clean m-HfO2(001), C atom (bonded to H and 2 C; one of 3 alike) of intact adsorbed pyridine, surface coverage 0.95 nm⁻²; HSE06 ΔSCF on r2SCAN+rVV10 geometries (remark: its lab check passed, but had no case like this; the surface is metastable, as it has a lower form; a bond of the surface opens); C 1s core-level binding energy (CLBE, from the surface's pre-adsorption vacuum level, aligned to one measured peak) 291.20 eV
bare (0001) face of beta-Si3N4, C atom (in C3H9Si; bonded to 3 H and Si; C-Si 1.86 Å) of the adsorbed product of the step SiMe3(NMe2) → SiMe3* + NMe2*, surface coverage 0.67 nm⁻²; PBEsol ΔSCF on r2SCAN+rVV10 geometries (remark: its lab check passed, but had no case like this; the surface is metastable, as it has a lower form; the product may have lower forms); C 1s core-level binding energy (CLBE, from the surface's pre-adsorption vacuum level, aligned to one measured peak) 289.25 eV